intralayer N interstitial in free-standing monolayer MoSi$_{2}$N$_{4}$; HSE06; upper end of the range of stable charges 1 e; q$_{min}$ (stable charge states) -1 e
α-SnO (P4/nmm), Hf on Sn's site; DD-RSH-CAM (remark: a charge may not be stable; a further charge may be stable; this method missed its lab check); q$_{max}$ (stable charge states) 1 e
zinc-blende GeSi (F-43m), interstitial Zn; DD-RSH-CAM (remark: a lower state may be missing; a further charge may be stable; a charge may not be stable; this method missed its lab check); q$_{max}$ (stable charge states) 2 e
alpha-AlF3 (R-3c), C on F's site; r2SCAN with HSE06 band edges (remark: a further charge may be stable); q$_{max}$ (stable charge states) 3 e
2H-MoTe2 (P63/mmc), Re on Mo's site; DD-RSH-CAM; q$_{max}$ (stable charge states) 1 e; q$_{min}$ (lowest stable charge state) -1 e
alpha-Ga2O3 (R-3c), Cl on O's site; HSE06 (remark: this method missed its lab check); q$_{max}$ (stable charge states) 1 e; q$_{min}$ (lowest stable charge state) 0.00 e
ferroelectric orthorhombic zirconium oxide, interstitial lithium atom (Li$_{i}$); r2SCAN with HSE06 band edges (remark: the carriers may be the host's own; a lower state may be missing; a further charge may be stable); q$_{max}$ (stable charge states) 1 e; q$_{min}$ (lowest stable charge state) 0.00 e
ceria (cerium(IV) oxide) (Fm$\bar{3}$m), yttrium-on-cerium substitution (Y$_{Ce}$); DD-RSH-CAM (remark: this method missed its lab check); q$_{max}$ (stable charge states) 3 e; q$_{min}$ (lowest stable charge state) -1 e
2H-tungsten(IV) sulfide (P6$_{3}$/mmc), bismuth-on-sulfur substitution (Bi$_{S}$); HSE06 (remark: not checked against measurements); q$_{max}$ (stable charge states) 0.00 e; q$_{min}$ (lowest stable charge state) -1 e
calcium difluoride (Fm$\bar{3}$m), arsenic-on-fluorine substitution (As$_{F}$); HSE06 (remark: a lower state may be missing; a charge may not be stable; the carriers may be the host's own; a further charge may be stable); q$_{max}$ (stable charge states) 6 e
3C-SiC (F-43m), Fe on Si's site; HSE06 (remark: a charge may not be stable; this method missed its lab check); q$_{max}$ (stable charge states) 2 e
gallium monoarsenide, platinum-on-gallium substitution (Pt$_{Ga}$); DD-RSH-CAM; q$_{max}$ (stable charge states) 1 e; q$_{min}$ (lowest stable charge state) -2 e
CuAu-ordered Ga$_{0.5}$Al$_{0.5}$As, fluorine-on-arsenic substitution (F$_{As}$), chemically ordered alloy; HSE06; q$_{max}$ (stable charge states) 2 e; q$_{min}$ (lowest stable charge state) -2 e
magnesium monoxide, rhodium-on-magnesium substitution (Rh$_{Mg}$); HSE06; q$_{max}$ (stable charge states) 2 e; q$_{min}$ (lowest stable charge state) -1 e
zinc-blende InP (F-43m), Ge on In's site; DD-RSH-CAM (remark: this method missed its lab check); q$_{max}$ (stable charge states) 1 e; q$_{min}$ (lowest stable charge state) 0.00 e
GeSi3 (P-4m2), Re on Ge's site, an ordered alloy; r2SCAN with HSE06 band edges (remark: this method missed its lab check); q$_{max}$ (stable charge states) 0.00 e; q$_{min}$ (lowest stable charge state) -1 e
boron nitride (F$\bar{4}$3m), interstitial copper atom (Cu$_{i}$); DD-RSH-CAM (remark: a lower state may be missing; this method missed its lab check); q$_{max}$ (stable charge states) 2 e; q$_{min}$ (lowest stable charge state) -1 e
ordered Hf$_{0.5}$Zr$_{0.5}$O$_{2}$ (P2$_{1}$), interstitial boron atom (B$_{i}$), chemically ordered alloy; DD-RSH-CAM (remark: a lower state may be missing; a further charge may be stable; this method missed its lab check); q$_{max}$ (stable charge states) 3 e; q$_{min}$ (lowest stable charge state) -1 e
N substituting for Se in free-standing monolayer 1T-SnSe$_{2}$; dielectric-dependent range-separated hybrid r2SCAN; upper end of the range of stable charges 1 e; q$_{min}$ (stable charge states) -1 e
anatase (titanium(IV) oxide), lanthanum-on-titanium substitution (La$_{Ti}$); r2SCAN with HSE06 band edges (remark: a further charge may be stable; this method missed its lab check); q$_{max}$ (stable charge states) 3 e; q$_{min}$ (lowest stable charge state) -1 e
α-GeTe (R3m), Ru on Ge's site; r2SCAN+rVV10 with HSE06 band edges (remark: a further charge may be stable; this method missed its lab check); q$_{max}$ (stable charge states) 0.00 e
ordered In$_{0.75}$Al$_{0.25}$As (P$\bar{4}$3m), silicon-on-aluminum substitution (Si$_{Al}$), chemically ordered alloy; r2SCAN+rVV10 with HSE06 band edges (remark: this method missed its lab check); q$_{max}$ (stable charge states) 1 e; q$_{min}$ (lowest stable charge state) 0.00 e
YAG (yttrium aluminium garnet), zinc-on-yttrium substitution (Zn$_{Y}$); r2SCAN with HSE06 band edges (remark: a further charge may be stable; this method missed its lab check); q$_{max}$ (stable charge states) 0.00 e; q$_{min}$ (lowest stable charge state) -1 e
monoclinic hafnium dioxide, lithium-on-hafnium substitution (Li$_{Hf}$); HSE06; q$_{max}$ (stable charge states) 1 e; q$_{min}$ (lowest stable charge state) -3 e